Computed values

When Mg3Nb2O8 (C2/m) is calculated with r2SCAN, the volume is 11.8 Å³/atom.
We ran r2SCAN on ThTc4Ge2 (Pnnm) and found that its volume is 17.0 Å³/atom.
We ran r2SCAN on V_N⁰ in Li4ScHf2N5 (P21/m) (N-rich) and found that its defect formation energy is 4.36 eV.
When a HfNbSi(112) slab (I4/mmm) is calculated with r2SCAN, the work function is 4.33 eV.
When Sr2TiGeO6 (Fm-3m) is calculated with r2SCAN, the volume is 11.4 Å³/atom.
When a gamma TiAl(100) slab is calculated with r2SCAN, the work function is 4.40 eV.
When DyIn3O6 (Pcca) is calculated with r2SCAN, the density is 7.39 g/cm³ and the energy above competing phases is 22 meV/atom.
When the (12-32) surface plane of Ca8Ga12O25(O2) (R3m) is calculated with r2SCAN, the surface energy is 1.14 J/m2.
When TiO2 (C2/m) is calculated with G0W0 from r2SCAN, the calculated band gap by G0W0 is 4.22 eV. Measurements on TiO2 (phase not stated) find a band gap of 3.0 eV (bulk).
When AcO (R-3m) is calculated with r2SCAN+rVV10, the volume is 23.1 Å³/atom.
When a Nb4CoGa(221) slab (P4/mcc) (no spin) is calculated with r2SCAN, the work function is 4.11 eV.
We ran r2SCAN on NdYB2N4 (R32) and found that its bulk modulus is 162 GPa.
We ran r2SCAN+rVV10 on CaB2O4 (Pbcn) and found that its shear modulus is 43 GPa and its Young's modulus is 111 GPa.
We ran Slack's formula on r2SCAN's elastic constants on sillimanite (Al2SiO5) and found that its lattice thermal conductivity at 300 K by Slack's formula is 9.6 W/(m K). When it is measured, the thermal conductivity is 9.09 W/(m K) (sillimanite, polycrystal, 298 K).
We ran r2SCAN+U+rVV10 on Rb2Cu3O4 (R-3m) and found that its volume is 16.2 Å³/atom.
We ran r2SCAN on BaLa9Ge2S8 (R-3m) and found that its volume is 27.3 Å³/atom.
We ran r2SCAN on an Y5Ag2(20-1) slab (C2/c) and found that its surface energy is 1.08 J/m2.
We ran r2SCAN+rVV10 on Cs2TiSe3 (C2/m) and found that its energy of formation is -1.49 eV/atom.
We ran r2SCAN on Ta3Hg2C2 (P-3m1) and found that its net moment is 0.00 μB/atom.
We ran r2SCAN on Pd8AuZn2 (C2/m) and found that its bulk modulus is 171 GPa.
When AlMo7Si15PO48 (P1) is calculated with r2SCAN+U (remark: the magnetic order is undecided), the net moment is 0.08 μB/atom.
When CdAs2 (I4122) is calculated with r2SCAN, the volume is 25.4 Å³/atom.
When Rb4La4Ta7TcO28 (Cm) is calculated with r2SCANh, the calculated band gap is 1.68 eV.
We ran HSE06+D3 on Tl2CaS4 (R-3m) and found that its volume is 25.6 Å³/atom.
We ran r2SCAN on an AgHgCdTe3(11-8) slab (C2/m) and found that its work function is 5.19 eV.
When a Pr2NiSn6(130) slab (Cmmm) (no spin) is calculated with r2SCAN, the surface energy is 0.82 J/m2.
When BaHfS3 (Pnma) is calculated with the study of doping limits (r2SCAN, against HSE06's band edges), the p-type doping limit above the valence-band top is -0.29 eV and the n-type doping limit below the conduction-band bottom is -0.87 eV.
When VO (Pmmn) is calculated with r2SCAN+U, the bulk modulus is 180 GPa.
When LaMo6Te8 (R-3) is calculated with r2SCAN, the volume is 25.6 Å³/atom.
When an ordered Rh2ZnSn0.5Ge0.5(112) slab (P4/mmm) is calculated with RPBE, the adsorption energy of H by RPBE is -0.42 eV.
We ran r2SCAN on a Sc3Hf2Ge3(0001) slab (P63/mcm) (remark: on the Hf side of (0001), C next to Hf, H to Hf and Sc) and found that its energy of CH4's fragments side by side in r2SCAN is -1.46 eV.
We ran HSE06+D3 on Cd3Zn(SH)SeS2Cl (P21/m) and found that its volume is 22.9 Å³/atom.